1. fluorine-passivated Si(100)-2×1 surface with a single F on every dimer atom, O atom (bonded to C and Al, and to Si of the surface) of intact adsorbed AlMe2(OiPr), at a coverage of 0.85/nm²: r²SCAN+rVV10 (remark: at best metastable, as a reacted form is lower) O–C bond length 1.53 angstrom, O–Al bond length 1.89 angstrom, O(adsorbate)-Si(surface) bond distance 1.76 angstrom, z coordinate relative to the highest non-hydrogen atom of the slab without adsorbate 0.4 angstrom
2. gas-phase ion-pair formation e⁻ + Zr(OMe)3(OSiMe3) → Zr(OMe)2(OSiMe3)⁺ (rearranged) + OCH3⁻ + e⁻: ωB97M-V//ωB97X-D3(BJ) (remark: not checked against measurements) thermodynamic threshold (T = 0 K) 9.04 eV
3. cubic diamond (C), Cd_C center, charge 0, spin 1, about C3v symmetry, nucleus: Cd with 12 C at 1.89 to 2.57 Å, part of the defect, 1.92 Å from the atom with the most spin: DFT-HSE06 Voronoi spin population of the atom 0.219 electrons, l = 0 projected spin population in the atom's PAW sphere -0.021 electrons, p-orbital spin population in the atom's PAW sphere 0.261 electrons, d-projected spin magnetization within the atom's PAW sphere 0.134 electrons, f-electron spin density integrated over the atomic PAW sphere 0.018 electrons
4. vacant O site near the junction of Al2O3 with the (001) surface of Si, 6.7 Å inside the a-Al2O3 layer, measured from interface 2 at the lower Si (001) face, site with 3 Al neighbours: DFT-HSE06 (remark: one site in one model; a lower structure may be missing; this method missed its lab check) E(+2/+1) − E_V, with E_V of Si 0.78 eV, distance of the (+2/+1) trap level below E_C of Si 0.34 eV, ε(+2/+1) − E_VBM, a-Al2O3 3.67 eV, separation between the amorphous Al2O3 conduction-band edge and the +2/+1 trap level, E_C − E_t 1.77 eV
5. Q³ α-cristobalite SiO2(101) surface (4.9 SiOH nm⁻²), band of the antisymmetric Si-C stretch of CH3 bonded to Si (mixed with the motion of the slab's own bonds; rock of CH3 bonded to Si; 2 modes per cell) at the reacting site before the step O-SiMe3* + ZrCl4 → O-ZrCl3* + SiMe3Cl (earlier: SiMe3(NMe2) binds at O-H and loses NMe2 as HNMe2), in-plane cell area of 1.6 nm²: DFT-PBEsol (remark: not checked against measurements; less sure, as it couples to atoms that were held) IR intensity per cell with the field normal to the surface 0.1 km/mol
6. 4H-SiC, complex formed by a vanadium atom occupying a silicon lattice site and a carbon interstitial, 4H polytype, charge +1, spin 1, on the quasi-cubic site of Si, about C3v symmetry, nucleus: Si with 4 C at 1.86 to 1.92 Å, 3.93 Å from the atom with the most spin, mean of 3 alike: DFT-HSE06 (remark: the ground state is unsure; the isotropic part lacks core polarization) smallest-magnitude principal value of the ²⁹Si hyperfine tensor -9.39 MHz, intermediate-magnitude principal value of the ²⁹Si hyperfine tensor -9.61 MHz, ²⁹Si HF tensor principal value A_ii (largest in magnitude) -14.7 MHz
7. wurtzite AlN, nearest-neighbor Ca_Al–O_N pair, charge +1, spin 1/2, about C1 symmetry, nucleus: N with 3 Al at 1.90 to 1.94 Å and 1 Ca at 2.22 Å, with the most spin: r²SCAN on HSE06 geometries (remark: in a test radical the isotropic part was over 25% off the all-electron value) isotropic hyperfine parameter A_iso of ¹⁴N 42.4 MHz, ¹⁴N anisotropic hyperfine constant b (A∥ = a + 2b) 33.6 MHz
8. an N dangling bond (backed by two Si) with Se in place of the N near the interface of Si3N4 on the polar faces of Al0.25Ga0.75N, 1.8 Å into the amorphous Si3N4 from interface 2, the N face, (000-1), of Al0.25Ga0.75N against Si3N4: TASK (remark: one site in one model; shallow levels aren't counted) energetically favoured charge state with E_F at the top of the Al0.25Ga0.75N valence band 1 e, q(E_F = E_CBM), Al0.25Ga0.75N 0.00 e
9. hydrogenated silicon-rich silicon nitride (SRN, a-SiN:H, H atomic fraction 13%) represented by Si52N56H16, reaction Si-Si + NH3 → Si-NH2 + H-Si of one molecule with one Si-Si bond, d(Si–Si) = 2.43 Å, site selected for a low-lying TS, attacked Si (3 N + 1 Si), leaving Si (1 H + 2 N + 1 Si, at 106°, 110° and 117° to the bond): PBE0-D3(BJ) on r²SCAN+rVV10 geometries (remark: the glass is a bond-switching model) calculated HOMO–LUMO gap at Γ of the initial molecule-free cell 3.99 eV, calculated zone-center band gap of the supercell with the intact molecule next to the reaction site 3.99 eV, calculated E_g(Γ) of the product cell 3.85 eV
10. amorphous indium gallium zinc oxide with an atomic ratio of In:Ga:Zn = 2:3:1, Ga atom (bonded to 5 O; to 4 O without the defect; 3.72 Å from the defect) at interstitial H (charge +1; as a hydroxyl; nearest metals Ga at 2.5 Å, In at 2.7 Å, In at 2.9 Å, Zn at 3.1 Å and Ga at 3.1 Å): DFT-r2SCAN (remark: not checked against measurements; a learned potential made the glass; without the cell's charged background, about 0.2 eV higher per unit of positive charge; with the core hole its sign may differ) Ga 1s binding energy shift without final-state effects, relative to the Ga average in the defect-free film 0.05 eV, ΔE_B(Ga 1s, initial state) with respect to the same site in the defect-free cell 0.03 eV
11. initially bare Nb(110), after adsorbing 19.6 F per nm², 0.92 nm² cell: RPBE//r²SCAN+rVV10 (remark: a rebuilt layer, which a real surface needn't reach; r2SCAN+rVV10 missed its lab check on level shifts) electron work function 5.52 eV, work function shift with respect to the unmodified surface 1.14 eV
12. hydrogen interstitial defect in a-In-Mg-O, In/Mg = 5/1, site-averaged value: r²SCAN + transition-state theory (remark: a learned potential made the glass; not checked against measurements; leaves out hops that are too fast for the theory, which lowers the mean) log₁₀ Γ (Γ in s⁻¹), minimum-barrier O-to-O proton hop, charge +1, T = 400 °C 9.1
13. a single Ga adatom on Zn(0001): DFT-PBEsol (remark: the same calculation in r2SCAN+rVV10 missed its lab check on metal adatoms) adatom adsorption energy E_ads (gas-phase atom as zero, negative if bound) -2.102 eV
14. post-abstraction complex for MoI4 + SiCl3 → MoI3 + SiCl3I (gas phase), spin multiplicity 4: ωB97X-D3(BJ) S − ΣS(free reactants) at 298 K, 1 bar -167.1 J/(mol K), additional inter-reactant Mo–Cl bond distance 2.70 angstrom, Mayer bond order for the additional inter-reactant Mo-Cl bond 0.30, overall charge on the first reactant's atoms by Hirshfeld (stockholder) partitioning -0.23 e, summed atomic spin populations Σρ_spin of the reactant 1 fragment 2.94
15. amorphous indium gallium zinc oxide with an atomic ratio of In:Ga:Zn = 2:1:3, O atom (bonded to 1 In and 3 Zn; 2.74 Å from the defect) at two interstitial H from a split H2 (charge 0; as one H on metal and a hydroxyl; the metals nearest to either H are Zn at 1.7 Å, Zn at 1.8 Å, Zn at 2.2 Å, In at 2.6 Å and In at 2.8 Å): DFT-r2SCAN (remark: such values missed their lab check; a learned potential made the glass) nuclear quadrupole coupling constant C_Q of ¹⁷O -2.08 MHz, electric field gradient asymmetry parameter 0.35
16. self-supporting (101)-cut sheet of tetragonal anatase (I41/amd) TiO2 made up of 6 layers of cations, p(2×1), clean surfaces, 2 substitutional Sc at Ti sites with 1 O vacancy per 39 Å² cell, dopants in the middle of the film: LDA on r²SCAN+rVV10 geometries (remark: not checked against measurements) solution energy (taking up bixbyite Sc2O3 and giving off rutile TiO2) 1.023 eV per Sc, size of the change in the vacuum-level discontinuity caused by doping 0.20 eV
17. Ta2N [P-3m1], free-standing 0.44 nm diameter [10-10] nanowire, 6 atoms per repeat, as Ta4N2: DFT-r2SCAN (remark: not checked against measurements; magnetic here, unlike the bulk, perhaps spuriously) per-atom excess energy E_exc vs. bulk (0 K) 2.367 eV per atom, excess energy normalized by the nominal surface area at 0 K 3.11 J/m²
18. a single W adatom on Cu(100) with Zn in a quarter of its top layer: RPBE (remark: the same calculation in r2SCAN+rVV10 missed its lab check on metal adatoms; the adatom is metastable, as it's lower once it enters or rearranges the surface; functionals disagree on its spin; the added element's arrangement is assumed) adatom adsorption energy E_ads (gas-phase atom as zero, negative if bound) -2.895 eV
19. amorphous In-Ga-Zn oxide (In:Ga:Zn = 3:1:1), O atom (neighbours In at 2.00 Å (which has 5 O), In at 2.02 Å (5 O), In at 2.07 Å (6 O)), defect-free, quenched sample 7, 1 eV broadening, energy scale calibrated to ZnO's measured peak: LAK with a full core hole on r²SCAN geometries (remark: not checked against measurements; a learned potential made the glass) O K-edge XANES peak height (absolute cross section, peak 1 of 3) 0.79 Mb, O K-edge XAS peak cross-section (peak 2 of 3) 0.86 Mb, O K-edge absorption cross section at the 3rd of 3 peaks 0.60 Mb
20. the first transition state in the aqueous cleavage of the Sn-O bond of Sn(CH3)2(OH)-OSn(OH)2CH3 (a cluster model of a tin-oxo resist) by HF, 3 further explicit waters, etchant at 1 mol/L, a path on which the metal first binds the new group; at this point: Sn-F forms and 3 H transfers: ωB97M-V/SMD//B3LYP-D4 WBI(Sn–O_leaving) 0.63, IAO net charge q(Sn) of the central atom 1.73 e, partial charge on the leaving oxygen from intrinsic atomic orbital analysis -1.01 e, Wiberg bond index of the forming Sn–F bond 0.14
21. amorphous Ga-Zn oxide (Ga:Zn = 2:1), nearest metal to an H on metal at interstitial H (charge -1): DFT-r2SCAN (remark: such values missed their lab check; a learned potential made the glass; some sites include a lasting rearrangement of the glass; most sites probably have a lower form) maximum absolute ⁷¹Ga quadrupolar coupling constant C_Q among 24 sites where that atom is Ga 36.1 MHz, 1σ dispersion of the absolute quadrupole coupling constant C_Q of gallium-71 over 24 sites occupied by gallium 8.4 MHz, mean ⁷¹Ga quadrupolar coupling strength C_Q (magnitude) over 15 sites bonded to 3 O and 1 H 20.8 MHz, mean ⁷¹Ga quadrupolar coupling strength C_Q (magnitude) over 8 sites bonded to 4 O and 1 H 22.3 MHz
22. cubic (B1) Al0.67Sc0.33N with 2.08% cation-site Zn and 2.08% anion-site O substitution, σ = 0, single SQS configuration, Al31Sc16ZnN47O: DFT-PBEsol (remark: not checked against measurements) a-axis lattice parameter 4.216 angstrom
23. α-Al2O3, nearest-neighbor Ge_Al–V_O pair, net magnetization 1 μB (q = -2), 0 μB (q = -3): HISS (remark: the same atoms are lower as another defect) offset ΔQ of the potential energy curve minima for charge states -2 and -3 2.59 amu^½ Å, max. atomic displacement, -2/-3 0.22 angstrom
24. amorphous Ga-Zn oxide (Ga:Zn = 1:5), Ga atom (bonded to 4 O; 3.25 Å from the defect) at interstitial H (charge -1; as H on metal; nearest metals Zn at 1.6 Å, Zn at 1.7 Å, Zn at 2.8 Å, Zn at 3.1 Å and Zn at 3.2 Å): DFT-r2SCAN (remark: such values missed their lab check; a learned potential made the glass; usually not the lowest form at this charge; includes a lasting rearrangement of the glass) NQCC C_Q for Ga-71 -13.6 MHz, electric field gradient asymmetry parameter 0.48